First-principles data

| crystal | case | functional | remark | result |
|---|---|---|---|---|
| fluorinated monoclinic HfO2(-111), with 18.3 F per nm², after adding 3.1 HF per nm² | one impact of a neutral 25 eV Ar atom, incident along the normal, on a line that passes 1.60 Å from F 2.5 Å below the top and 0.76 Å from F 3.6 Å below the top, slab at 0 K, at the moment of the greatest force on the projectile | r2SCAN molecular dynamics | the total energy wasn't well conserved; one trajectory, not a mean | instantaneous projectile kinetic energy 8.91 eV |
| c-boron nitride | nitrogen on the boron site, charge +1, spin 1/2, about C3v symmetry, nucleus: B with 4 N at 1.51 to 1.57 Å, 1.51 Å from the atom with the most spin, mean of 3 alike | PBEsol on HSE06 geometries | the sign means little, as η is near 1 | ¹¹B nuclear quadrupole coupling eQV_zz/h -0.34 MHz |